When orthorhombic Au$_{4}$CuTi (Pmmm) is calculated with DFT-r2SCAN, the nearest-neighbour Cu–Au distance is 2.74 Å and the nearest-neighbour Ti–Au distance is 2.78 Å.

We ran r²SCAN+rVV10 on rhombohedral SnNp$_{3}$K$_{3}$S$_{8}$ (R-3m) and found that its nearest-neighbour Sn–S distance is 2.68 Å, its nearest-neighbour Np–S distance is 2.79 Å and its nearest-neighbour K–S distance is 3.18 Å.

We ran DFT-r2SCAN on orthorhombic K$_{2}$SmMoO$_{8}$P (Ibca) and found that its elastic modulus c$_{11}$ is 124 GPa, its elastic modulus c$_{12}$ is 33.8 GPa, its elastic modulus c$_{13}$ is 22.4 GPa, its elastic modulus c$_{22}$ is 134 GPa, its elastic modulus c$_{23}$ is 26.1 GPa and its elastic modulus c$_{33}$ is 92.0 GPa.

When rhombohedral AgRu$_{2}$MgY$_{4}$ (R-3m) is calculated with DFT-r2SCAN, the Bader volume averaged over Y sites is 16.5 Å^3, the Bader volume averaged over Mg sites is 10.0 Å^3, the Bader volume averaged over Ru sites is 36.5 Å^3 and the Bader volume averaged over Ag sites is 25.9 Å^3.

We ran DFT-r2SCAN on monoclinic Ag$_{2}$Ba$_{3}$Ge$_{2}$ (C2/m) and found that its mean Bader charge on barium atoms is 1.21 e, its mean Bader charge on silver atoms is -0.65 e and its mean Bader charge on germanium atoms is -1.17 e.

We ran DFT-HSE06 on tetragonal Ni$_{2}$La$_{3}$O$_{7}$ and found that its calculated single-spin-channel band gap is 3.84 eV.

When tetragonal Zn$_{2}$Rh$_{5}$Mn (I4/mmm) is calculated with DFT-r2SCAN, the Mn-site V$_{zz}$ is 0.50 ×10²¹ V/m², the electric field gradient asymmetry η at the manganese nucleus is 0.42, the Mn quadrupolar coupling magnitude is 4.03 MHz, the highest nuclear quadrupole resonance frequency of manganese is 1.17 MHz, the Zn-site V$_{zz}$ is -1.41 ×10²¹ V/m² and the electric field gradient asymmetry η at the zinc nucleus is 0.05.

We ran r²SCAN+rVV10 on monoclinic Sn$_{2}$Cs$_{2}$Sb$_{2}$Te (C2/m) and found that its width of the hyperbolic frequency range is 0.18 eV and its mean imaginary part of the interband dielectric function from 800 to 2500 nm is 7.7.

When tetragonal ZnRhBa (P4/nmm) is calculated with DFT-r2SCAN, the mean Bader charge on barium atoms is 1.06 e, the mean Bader charge on rhodium atoms is -0.82 e and the mean Bader charge on zinc atoms is -0.24 e.

When trigonal RbGaSe$_{2}$O$_{8}$ (P-3) is calculated with DFT-r2SCAN, the Rb-site V$_{zz}$ is 4.59 ×10²¹ V/m², the electric field gradient asymmetry η at the rubidium nucleus is 0.00, the Rb quadrupolar coupling magnitude is 14.8 MHz, the highest nuclear quadrupole resonance frequency of rubidium is 7.42 MHz, the Ga-site V$_{zz}$ is -0.66 ×10²¹ V/m² and the electric field gradient asymmetry η at the gallium nucleus is 0.00.

When Y3ScS6 (P21/m) is calculated with DFT-r2SCAN, the electron effective mass along [010] is 0.49 m0, the out-of-plane (⊥ ab) electron effective mass m* is 1.1 m0 and the electron effective mass along the a axis is 2.6 m0.

When tetragonal InPt$_{9}$Pd$_{2}$ (P4/mmm) is calculated with DFT-r2SCAN, the Pd-site V$_{zz}$ is -1.62 ×10²¹ V/m², the electric field gradient asymmetry η at the palladium nucleus is 0.00, the Pd quadrupolar coupling magnitude is 25.9 MHz, the highest nuclear quadrupole resonance frequency of palladium is 7.77 MHz, the In-site V$_{zz}$ is -0.81 ×10²¹ V/m² and the electric field gradient asymmetry η at the indium nucleus is 0.00.